Simulation summary

compound, symmetry, system, theory, result
silica, #180, +1.5% isotropic strain within the (0001) plane, non-SCC DFTB (tight binding), energy relative to the unstrained structure 2.521 meV/atom; average in-plane stress (tensile positive) 2.072 GPa
zincblende indium antimonide, -, +1.6% axial strain along [111] at fixed cross-section, CHGNet 0.3.0+D3(BJ) (machine-learned potential), "energy relative to the unstrained structure 1.299 meV/atom; uniaxial stress (+ tensile, − compressive) 0.679 GPa"
ordered Si0.5Ge0.5, #51, +3% isotropic strain within the (010) plane, PBEsol, energy relative to the unstrained structure 20.97 meV/atom; average in-plane stress (tensile positive) 4.996 GPa
ZrSi2N4, #6, [100] axis strained uniaxially by +2%, r2SCAN, "energy relative to the unstrained structure 2.036 meV/atom; uniaxial stress (+ tensile, − compressive) 2.736 GPa"
fluorite-type CoSi2, Fm-3m, "-2.25% biaxial strain in the (110) plane, other dimensions held", GFN1-xTB (tight binding), energy relative to the unstrained structure 17.53 meV/atom; average in-plane stress (tensile positive) -9.971 GPa
ordered Sn0.4Si0.6, #8, -1% isotropic strain within the (001) plane, LDA, energy relative to the unstrained structure 1.979 meV/atom; average in-plane stress (tensile positive) -1.288 GPa
ordered Sn0.125Ge0.875, #25, "+1.6% (001) biaxial strain, out-of-plane dimension fixed", PBE, energy relative to the unstrained structure 5.129 meV/atom; average in-plane stress (tensile positive) 2.026 GPa
rocksalt indium nitride, -, "-2.25% (001) biaxial strain, out-of-plane dimension fixed", MACE-MPA-0 (machine-learned potential), energy relative to the unstrained structure 17.93 meV/atom; average in-plane stress (tensile positive) -10.71 GPa
ordered GeS0.75Se1.25, #5, +2% isotropic strain within the (001) plane, LDA, energy relative to the unstrained structure 3.611 meV/atom; average in-plane stress (tensile positive) 1.177 GPa
cubic perovskite strontium titanate, -, -3.6% isotropic strain within the (110) plane, rigid-ion Morse (force field), energy relative to the unstrained structure 37.63 meV/atom; average in-plane stress (tensile positive) -14.65 GPa
L21 LaAg2In, -, -1.5% isotropic strain within the (110) plane, PET-MAD-S 1.6 (machine-learned potential), energy relative to the unstrained structure 1.755 meV/atom; average in-plane stress (tensile positive) -0.845 GPa
B5N2P3, #44, "+3% (010) biaxial strain, out-of-plane dimension fixed", GFN1-xTB (tight binding), energy relative to the unstrained structure 26.82 meV/atom; average in-plane stress (tensile positive) 14.19 GPa
BaCa2Ti3O9, Cmmm, +0.5% biaxial strain in the (100) plane, rigid-ion Morse (force field), energy relative to the unstrained structure 0.641 meV/atom; average in-plane stress (tensile positive) 1.731 GPa
Mg2SnSiO6, #146, [0001] axis strained uniaxially by +3.6%, PBE, "energy relative to the unstrained structure 9.079 meV/atom; uniaxial stress (+ tensile, − compressive) 8.041 GPa"
GaAl6As7, #160, sheared by +2.25% between the [0001] and [1-100] axes, PET-MAD-S 1.6 (machine-learned potential), energy relative to the unstrained structure 1.248 meV/atom; shear stress component 0.790 GPa
Mg14AgSb, #187, [0001] axis strained uniaxially by +1%, SevenNet-l3i5 (machine-learned potential), "energy relative to the unstrained structure 0.138 meV/atom; uniaxial stress (+ tensile, − compressive) 0.220 GPa"
Cs6CoZnCl10, #121, [110] axis strained uniaxially by -1.6%, PET-OMat-S (machine-learned potential), "energy relative to the unstrained structure 0.391 meV/atom; uniaxial stress (+ tensile, − compressive) -0.217 GPa"
Cu2CdSnO4, #164, "+1% (10-10) biaxial strain, out-of-plane dimension fixed", MACE-MPA-0 (machine-learned potential), energy relative to the unstrained structure 2.388 meV/atom; average in-plane stress (tensile positive) 2.474 GPa
V4Ni4SnSi3, #215, [111] axis strained uniaxially by -1.6%, MACE-MPA-0 (machine-learned potential), "energy relative to the unstrained structure 1.968 meV/atom; uniaxial stress (+ tensile, − compressive) -2.724 GPa"
LiGaGe, P63mc, -1% biaxial strain in the (0001) plane, rSCAN, energy relative to the unstrained structure 1.908 meV/atom; average in-plane stress (tensile positive) -1.827 GPa
ruthenium tetroxide, #15, [001] axis strained uniaxially by +1.6%, PET-OMAD-S+D3(BJ) (machine-learned potential), "energy relative to the unstrained structure 0.296 meV/atom; uniaxial stress (+ tensile, − compressive) 0.340 GPa"
ordered Ge0.5Si0.5O2, #4, +1.5% isotropic strain within the (001) plane, PBE, energy relative to the unstrained structure 0.638 meV/atom; average in-plane stress (tensile positive) 0.749 GPa
MnCoNi2, #47, +1.5% axial strain along [010] at fixed cross-section, PET-OMat-S (machine-learned potential), "energy relative to the unstrained structure 2.042 meV/atom; uniaxial stress (+ tensile, − compressive) 3.749 GPa"
ScCu2InS4, #82, +0.75% isotropic strain within the (100) plane, MACE-MPA-0 (machine-learned potential), energy relative to the unstrained structure 0.326 meV/atom; average in-plane stress (tensile positive) 0.319 GPa